Computed values

DFT (r2SCAN) gives SrHfCu10 (Pmmm) a plasma energy of 4.86 eV, a square root of the mean-square Fermi velocity of 5.48 ×10⁵ m/s, a ρ·λ of 12.3 ×10⁻¹⁶ Ω m², a ħω_p,min of 3.83 eV, a largest intraband plasma frequency of 6.39 eV and an electrical resistivity times electron mean free path (ρ·λ) for transport along the best axis of 7.57 ×10⁻¹⁶ Ω m².

r2SCAN+rVV10 predicts that Pd2CrSe6 (C2/m) has a plasma energy of 2.45 eV, a square root of the mean-square Fermi velocity of 4.32 ×10⁵ m/s, a ρ·λ of 38.7 ×10⁻¹⁶ Ω m², a ħω_p,min of 1.43 eV, a largest intraband plasma frequency of 2.92 eV and an electrical resistivity times electron mean free path (ρ·λ) for transport along the best axis of 29.0 ×10⁻¹⁶ Ω m².